DFT results

When Ga₆P₃AsSb₂ (Pm) is calculated with SevenNet-0 (machine-learned potential), the minimum optical phonon frequency ω_min at the Γ point (imaginary modes negative) is 41.03 cm-1.
We ran MACE-MPA-0 (machine-learned potential) on Mg2TiSiO6 (R3) and found that its shear modulus (VRH average) is 94.05 GPa, its Young's modulus (Voigt–Reuss–Hill average) is 237.7 GPa, its c11 is 348.4 GPa, its c12 is 134.3 GPa, its c13 is 72.85 GPa and its c33 is 275.9 GPa.
When Zr₈Mo₄CN₃ (P3̄m1) is calculated with r2SCAN+SOC (remark: doubtful: it includes the strain energy of another functional's geometry), the E_form is -0.61 eV per atom.
When TiGaCl6 (R3) is calculated with optB88-vdW (remark: doubtful), the harmonic mean of the directional hole effective masses is 2.350 m0.
We ran DFT-PBEsol on hexagonal Laves phase NbFe₂ (+2.25% shear strain between [0001] and [1-100]) and found that its DOS within ~0.4 eV of EF is 1.405 states/eV per atom, its DOS spin polarization near EF is -5.70 % and its largest on-site spin moment is 1.353 μB.
We ran DFT-PBE on Nb₅Mn₄P₄ (I4/m) and found that its largest on-site spin moment is 0.000 μB.
Experiment gives unstrained SiC (hexagonal, P63mc) a band gap of 2.86 eV (single crystal). When SiC (P3m1) (-3% biaxial strain in the (10-10) plane) is calculated with PBE+D3(BJ), the calculated energy band gap is 1.64 eV.
When PtAgSnSb (Pmn21) is calculated with AM05, the DOS within ~0.2 eV of EF is 0.483 states/eV per atom.
When SiCl₃ (C2/m) is calculated with SevenNet-l3i5+D3(BJ) (machine-learned potential) (remark: without LO-TO splitting), the ω_max(Γ) is 570 cm-1.
We ran DFT-HSE06 on ordered ZnS₀.₅Te₀.₅ (R3m) (+0.75% uniaxial strain along [0001]) and found that its calculated minimum vertical band gap is 1.206 eV.
When ordered AlAs₀.₇₅Sb₀.₂₅ (R3m) (-1% biaxial strain in the (0001) plane) is calculated with GFN1-xTB (tight binding), the cell volume per atom is 22.3 Å³/atom.
When CuZr (Cm) (-1.5% biaxial strain in the (010) plane) is calculated with DFT-r2SCAN, the DOS within ~0.2 eV of EF is 0.894 states/eV per atom.